crystal & case & method & remark & ¹⁷O quadrupole coupling C_Q (eQV_zz/h) [MHz] & quadrupolar asymmetry \\
\hline
InGaZnO$_4$ in a low-density amorphous state at 5.24 g/cm³ & O atom (bonded to 1 Ga and 3 Zn; 2.97 Å from the defect) at an O vacancy holding one H (charge -1; as H on metal; the missing O was bonded to 2 Ga and 1 Zn; nearest metals Ga at 1.8 Å, Ga at 1.9 Å, Zn at 2.4 Å, Zn at 3.1 Å and Zn at 3.3 Å) & r2SCAN meta-GGA & such values missed their lab check; a learned potential made the glass; metals trap two of the electrons, and in HSE06 such forms are almost never as stable as charge +1 & 2.17 & 0.36 \\